With r²SCAN, we obtain for hexagonal VSi$_2$ an E$_p$,mid/E$_p$,max of the three principal plasma energies of 0.67, a fraction of incident solar radiation absorbed by a flat surface of 51 %, a light transmittance τ$_v$ of a layer of thickness 10 nm under daylight illumination of 20.8 %, a −Re(ε)/Im(ε) at a wavelength of 555 nm of 0.00, an optical reflectivity at a wavelength of 555 nm of 50 % and a ΔR between polarizations at 555 nm of 1 points.
Calculations on GaSb-I with TASK yield a calculated E$_g$^dir − E$_g$ (TASK) of 0.00 eV.
With time-dependent r2SCAN, we obtain for iota-phase Ce$_7$O$_{12}$ a position of the main maximum of −Im(1/ε) in TD-DFT of 32.5 eV.
Calculations on TaNb$_2$Ga (Cmmm, No. 65) with r²SCAN yield a magnetic moment per atom of 0.00 μ_B/atom.